Calculated properties

When monoclinic Na3Mn2SbS6 (space group C2/m, No. 12) is calculated with r2SCAN, the me* (DOS) is 2.2 m_0, the CB effective density of states at 300 K is 8.4e+19 per cm³, the energy distance to the next-lowest conduction band with the same spin orientation is 2.22 eV, the mh is 1.7 m_0, the density of states effective mass of holes is 1.9 m_0 and the effective DOS Nv (T = 300 K) is 6.5e+19 per cm³.
When monoclinic C14H14N4S4 (space group C2/c, No. 15) is calculated with r²SCAN+rVV10, the me* (DOS) is 5.2 m_0, the CB effective density of states at 300 K is 3e+20 per cm³, the energy separation to the next conduction band is 0.02 eV, the mh is 8.7 m_0, the density of states effective mass of holes is 8.1 m_0 and the effective DOS Nv (T = 300 K) is 5.8e+20 per cm³.
We ran r²SCAN+rVV10 on triclinic C5H5N5O2 (space group P-1, No. 2) and found that its me* (DOS) is 7.7 m_0, its CB effective density of states at 300 K is 5.4e+20 per cm³, its energy separation to the next conduction band is 0.10 eV, its mh is 11 m_0, its density of states effective mass of holes is 7.9 m_0 and its effective DOS Nv (T = 300 K) is 5.5e+20 per cm³.
We ran r²SCAN+rVV10 on orthorhombic CsLi2As (space group Pmmn, No. 59) and found that its me* (DOS) is 0.28 m_0, its CB effective density of states at 300 K is 3.7e+18 per cm³, its energy separation to the next conduction band is 0.44 eV, its mh is 0.60 m_0, its density of states effective mass of holes is 1.6 m_0 and its effective DOS Nv (T = 300 K) is 4.9e+19 per cm³.
We ran r²SCAN+rVV10 on Li2TlGaSe4 (space group I-4) and found that its me* (DOS) is 0.28 m_0, its CB effective density of states at 300 K is 3.8e+18 per cm³, its energy separation to the next conduction band is 1.81 eV, its mh is 0.99 m_0, its density of states effective mass of holes is 2.0 m_0 and its effective DOS Nv (T = 300 K) is 7.3e+19 per cm³.
When monoclinic C14H20N2S2 (space group P2_1/c, No. 14) is calculated with r²SCAN+rVV10, the me* (DOS) is 3.6 m_0, the CB effective density of states at 300 K is 1.7e+20 per cm³, the energy separation to the next conduction band is 0.09 eV, the mh is 5.7 m_0, the density of states effective mass of holes is 7.1 m_0 and the effective DOS Nv (T = 300 K) is 4.7e+20 per cm³.
When monoclinic CsHgF4 (space group C2/c, No. 15) is calculated with r2SCAN, the me* (DOS) is 22 m_0, the CB effective density of states at 300 K is 2.6e+21 per cm³, the energy distance to the next-lowest conduction band with the same spin orientation is 0.00 eV, the mh is 30 m_0, the density of states effective mass of holes is 24 m_0 and the effective DOS Nv (T = 300 K) is 2.9e+21 per cm³.
When monoclinic SrPbSiS4 (space group P2_1/m, No. 11) is calculated with r²SCAN+rVV10, the me* (DOS) is 1.9 m_0, the CB effective density of states at 300 K is 6.8e+19 per cm³, the energy separation to the next conduction band is 0.06 eV, the mh is 1.5 m_0, the density of states effective mass of holes is 2.1 m_0 and the effective DOS Nv (T = 300 K) is 7.6e+19 per cm³.
We ran r2SCAN on LiAgIrF6 (space group C2/c) and found that its me* (DOS) is 4.7 m_0, its CB effective density of states at 300 K is 2.6e+20 per cm³, its energy distance to the next-lowest conduction band with the same spin orientation is 0.00 eV, its energy of the opposite-spin conduction band minimum above the CBM is 2.46 eV, its mh is 2.7 m_0 and its density of states effective mass of holes is 1.8 m_0.
We ran r²SCAN+U on trigonal TlFeW2O8 (space group P-3m1, No. 164) and found that its me* (DOS) is 6.7 m_0, its CB effective density of states at 300 K is 4.4e+20 per cm³, its energy distance to the next-lowest conduction band with the same spin orientation is 0.07 eV, its mh is 4.7 m_0, its density of states effective mass of holes is 11 m_0 and its effective DOS Nv (T = 300 K) is 8.9e+20 per cm³.
We ran r²SCAN+rVV10 on orthorhombic TlCdBr3 (space group Pnma, No. 62) and found that its me* (DOS) is 1.7 m_0, its CB effective density of states at 300 K is 5.8e+19 per cm³, its energy separation to the next conduction band is 0.00 eV, its mh is 1.2 m_0, its density of states effective mass of holes is 1.7 m_0 and its effective DOS Nv (T = 300 K) is 5.6e+19 per cm³.
We ran r2SCAN on ScRhZn4 (space group F-43m) and found that its me* (DOS) is 3.1 m_0, its CB effective density of states at 300 K is 1.4e+20 per cm³, its energy separation to the next conduction band is 0.32 eV, its mh is 0.17 m_0, its density of states effective mass of holes is 0.58 m_0 and its effective DOS Nv (T = 300 K) is 1.1e+19 per cm³.